| Crystal | Space group | Case | Functional | Remark | Result |
|---|---|---|---|---|---|
| 4H-carborundum | - | Co atom occupying a C lattice site, Wyckoff 2a site, 4-fold coordinated by Si, mean neighbour distance 1.89 Å | r²SCAN | - | QTAIM charge of the Co atom with the defect in the +2 charge state -0.65 e; QTAIM charge of the Co atom with the defect in the +1 charge state -1.12 e; QTAIM charge of the Co atom with the defect in the 0 charge state -1.04 e; QTAIM charge of the Co atom with the defect in the -1 charge state -1.09 e |
| zincblende gallium monophosphide | F-43m, No. 216 | Co atom occupying a Ga lattice site | r²SCAN | - | QTAIM charge of the Co atom with the defect in the +2 charge state 0.36 e; QTAIM charge of the Co atom with the defect in the 0 charge state 0.56 e; QTAIM charge of the Co atom with the defect in the -1 charge state 0.59 e; QTAIM charge of the Co atom with the defect in the -2 charge state 0.40 e |
| zincite (zinc monoxide) | - | Co atom occupying a Zn lattice site | r²SCAN | - | QTAIM charge of the Co atom with the defect in the +1 charge state 1.58 e; QTAIM charge of the Co atom with the defect in the 0 charge state 1.28 e |
| CoCl2(10-14) with one added CoCl2 unit | - | added Co atom (originally bonded to 4 Cl), 1.49 nm² cell | r2SCAN+rVV10 | - | Bader charge of the Co atom 1.16 e; minimum bond length of the Co atom to the surface 2.26 Å |
| disilicon dinitride oxide | Cmc2_1, No. 36 | Co interstitial | r²SCAN | - | QTAIM charge of the Co atom with the defect in the +2 charge state 1.29 e; QTAIM charge of the Co atom with the defect in the +1 charge state 0.75 e; QTAIM charge of the Co atom with the defect in the 0 charge state 0.23 e; QTAIM charge of the Co atom with the defect in the -2 charge state -0.59 e; QTAIM charge of the Co atom with the defect in the -3 charge state -0.84 e |
| zincblende GeSi | F-43m, No. 216 | Co atom occupying a Ge lattice site | r²SCAN | - | QTAIM charge of the Co atom with the defect in the +1 charge state -0.55 e; QTAIM charge of the Co atom with the defect in the 0 charge state -0.52 e; QTAIM charge of the Co atom with the defect in the -2 charge state -0.77 e |
| molybdenite (moly disulfide) | P6_3/mmc, No. 194 | Co interstitial | r2SCAN+rVV10 | - | QTAIM charge of the Co atom with the defect in the +1 charge state 0.71 e; QTAIM charge of the Co atom with the defect in the 0 charge state 0.53 e; QTAIM charge of the Co atom with the defect in the -1 charge state 0.42 e |
| magnesium aluminium oxide spinel | - | Co atom occupying a Mg lattice site | r²SCAN | - | QTAIM charge of the Co atom with the defect in the +2 charge state 1.78 e; QTAIM charge of the Co atom with the defect in the +1 charge state 1.65 e; QTAIM charge of the Co atom with the defect in the 0 charge state 1.32 e; QTAIM charge of the Co atom with the defect in the -1 charge state 0.75 e |
| ferroelectric orthorhombic zirconium(IV) oxide | - | Co interstitial | r²SCAN | - | QTAIM charge of the Co atom with the defect in the +4 charge state 1.52 e; QTAIM charge of the Co atom with the defect in the +3 charge state 1.35 e; QTAIM charge of the Co atom with the defect in the +1 charge state 0.83 e; QTAIM charge of the Co atom with the defect in the 0 charge state 0.51 e; QTAIM charge of the Co atom with the defect in the -1 charge state 0.15 e |
| FeSi-type RuSi | P213 | interstitial Co | r²SCAN | this charge state isn't settled | QTAIM charge of the Co atom with the defect in the 0 charge state -1.30 e |
| MgO | Fm-3m | interstitial Co | r²SCAN | - | QTAIM charge of the Co atom with the defect in the +3 charge state 1.21 e; QTAIM charge of the Co atom with the defect in the +2 charge state 0.91 e; QTAIM charge of the Co atom with the defect in the +1 charge state 0.41 e; QTAIM charge of the Co atom with the defect in the 0 charge state -0.20 e; QTAIM charge of the Co atom with the defect in the -1 charge state -0.79 e |
| wurtzite indium mononitride | P6_3mc, No. 186 | Co interstitial | r²SCAN | - | QTAIM charge of the Co atom with the defect in the +3 charge state 1.00 e; QTAIM charge of the Co atom with the defect in the +2 charge state 0.80 e |